Calculated properties

crystal  space group  case  method  remark  result
Fe2Pt3Ni3  P4mm  +2% uniaxial strain along [001]  PBEsol  doubtful  lattice parameter a 3.691 Å; ρ_calc 14.50 g/cm³; average nearest-neighbor distance 2.522 Å; average strain perpendicular to the loading direction -1.316 %
NbO4Zr  Pmmn  -  LDA  doubtful  average DOS within approximately ±0.4 eV of the Fermi level 0.514 states/eV per atom
Cd3PbS3Se  P3m1  -  PBEsol  doubtful  calculated electronic band gap 1.03 eV
Sr3HfTi2O9  P-3m1  -  LDA  -  ρ_calc 6.222 g/cm³; average nearest-neighbor distance 2.096 Å; lattice parameter a 5.550 Å; length of lattice vector c 6.816 Å; mean bond length between the Hf site and its 6 nearest neighbours 2.028 Å
AlInTe3  P63/mmc  -  PBE  -  mean atomic volume 32.5 Å³ per atom
Bi2Co4LiP  P4/mmm  -  WC  doubtful  average DOS within approximately ±0.2 eV of the Fermi level 1.111 states/eV per atom
FeMnNi2  Pmmm  biaxially strained by -2% in the (100) plane  PBEsol  -  calculated electronic band gap 0.00 eV
L21 AgAuZn2  -  -  PBEsol  -  enthalpy of formation -0.17 eV atom⁻¹
Sn3GeSi2N8  Pm  -  PBEsol  doubtful  direction-averaged hole mass mh (harmonic mean) 1.494 m_e
Mg3O4Zn  Pm-3m  15 GPa  LDA  -  softest optical mode frequency at q = 0 (negative if unstable) 198.5 cm^-1; average ε∞ 3.589
C2TaTi  Pmmn  +2.4% uniaxial strain parallel to [100]  r2SCAN  -  average DOS within approximately ±0.2 eV of the Fermi level 0.286 states/eV per atom; elastic strain energy 9.997 meV/atom; uniaxial stress σ (positive in tension) 12.15 GPa
Al2NiRu  P4/mmm  -  PBEsol  -  average DOS within approximately ±0.2 eV of the Fermi level 0.356 states/eV per atom; mean Fermi velocity ⟨vF⟩ 5.268 10⁵ m/s; Drude plasma energy ħω_p averaged over directions 5.024 eV; intraband plasma frequency ωp (E ∥ ab) 5.248 eV; unscreened plasma frequency along c 4.543 eV; ρ × λ (directional average) 12.07 10⁻¹⁶ Ω m²